Simulation summary

Compound & System & Method & Remark & z_top − z_Br for the Br that stays, relaxed, with z_top the host's highest atom [angstrom] & N_broken, slab bonds still broken between remaining atoms after relaxing & Number of bonds formed in the slab between the remaining atoms after relaxation \\
\hline
reconstructed adsorbate-free β-Si3N4(0001) & one impact of a neutral 25 eV Br atom, 0 K slab, normal-incidence trajectory whose line lies 1.78 Å from N 0.8 Å under the top and 0.46 Å from Si 1.9 Å under the top & r2SCAN molecular dynamics & not checked against measurements; a longer run might end differently; one trajectory, not a mean & -1.9 & 1 & 0.00 \\